Calculated properties

[DFT-r2SCAN] ZrTaNbN in P21/m, 2 + 2 superlattice: mean nearest-neighbor distance d_NN(Ta) = 2.462 Å, mean nearest-neighbor distance d_NN(Nb) = 2.451 Å